First-principles data

formula & symmetry & system & measured & theory & remark & result \\
\hline
rhombohedral BaRh$_2$Zn (11-20) & R3m & 6.6 Å film & - & PET-OMat-S (machine-learned potential) & - & surface energy γ 1.0 J/m2 \\
orthorhombic TiMoAl$_2$ & Imm2 & - & - & r²SCAN+D3(BJ)-ATM & - & mean Fermi speed 2.792 10⁵ m/s \\
tetragonal Pd$_{12}$In$_3$Sn & P4/mmm & Hg dopant on an In site (site 1 of 2), 1 in 6 & - & GGA-PBEsol & - & electronic DOS in a window of about ±0.4 eV centered on the Fermi energy 0.757 states/eV per atom \\
SrCuMnTe3 & P21/m & - & - & PBEsol+DMFT & - & largest paramagnetic-state d-shell local moment at long times 4.138 Bohr magnetons; largest instantaneous d-shell moment m$_{inst}$ 4.217 Bohr magnetons \\
6H-barium ruthenate & P6$_3$/mmc & K dopant on a Ba site (site 1 of 2), 1 in 6 & - & HSE & - & electronic DOS in a window of about ±0.4 eV centered on the Fermi energy 0.357 states/eV per atom \\
akimotoite (magnesium metasilicate) & R-3 & - & MgSiO3 (enstatite, Pbca): band gap = 8.8 eV (300 K, normal-incidence specular reflectance) & EV93 & - & theoretical largest gap near E$_F$ 6.679 eV; theoretical HOMO-LUMO gap 6.679 eV \\
monoclinic ordered Hf$_{0.75}$Ti$_{0.25}$SSe & Cm & isolated sheet, 1 layer & - & r²SCAN+rVV10 & - & EA 5.5 eV \\
MnCuGa & - & (11-20) film, about 8 Å thick & - & HISS & - & net spin moment 1.4 μ_B/atom \\
monoclinic BaYBSe$_4$ & P2$_1$/m & I dopant on a Se site (site 1 of 3), 1 in 16 & - & HSE & - & theoretical largest gap near E$_F$ 1.110 eV; theoretical HOMO-LUMO gap 1.110 eV; total spin moment m$_s$ of the cell 1 Bohr magnetons; maximum local spin moment 0.254 Bohr magnetons \\
tetragonal AgBF$_5$ & P4/n & O dopant on a F site (2-fold site), 5% O & - & r²SCAN & - & lattice parameter along the a axis 6.637 Å; cell length c 3.991 Å; mean distance between the dopant and its 2 nearest neighbours 1.919 Å; per-atom volume change ΔV/V$_0$ -0.650 % \\
tetragonal TaIr$_2$Cu & P4/mmm & Hf dopant on a Ta site, 1 in 8 & - & HSE & - & electronic DOS in a window of about ±0.4 eV centered on the Fermi energy 0.137 states/eV per atom \\
orthorhombic CsGdCdSe$_3$ & Cmcm & neutral Cd vacancy, 36-atom cell & - & GGA-PBEsol & - & total spin moment m$_s$ of the cell 40 Bohr magnetons; maximum local spin moment 6.916 Bohr magnetons \\
tetragonal Nb$_6$WRh & I4/mmm & Ni dopant on a Rh site, 1 in 4 & - & HSE12s & - & electronic DOS in a window of about ±0.4 eV centered on the Fermi energy 0.640 states/eV per atom \\
TlGeSbBr6 & P312 & (11-20) surface, 7.1 Å film & - & r²SCAN+SOC & doubtful: it includes the strain energy of another functional's geometry & surface energy γ 0.1 J/m2 \\
orthorhombic ordered Sn$_{0.6}$Si$_{0.2}$Ge$_{0.2}$ & Imma & - & - & GGA-PBEsol & - & formation energy 0.1 eV atom⁻¹ \\
Co2Ge & P4/nmm & (001) surface, 5.8 Å film & - & HSE & - & net spin moment 1.0 μ_B/atom \\